crystal	symmetry	method	result
NiCo3Si8	R-3m	r2SCAN	density of electronic states g(E) within roughly 0.4 eV on either side of the Fermi level 0.247 states/eV per atom
NiCo6Fe2Si3	I4/mmm	WC	density of electronic states g(E) within roughly 0.4 eV on either side of the Fermi level 0.872 states/eV per atom; spin polarization near the Fermi level -44.65 %; largest local magnetic moment (spin contribution) 2.668 Bohr magnetons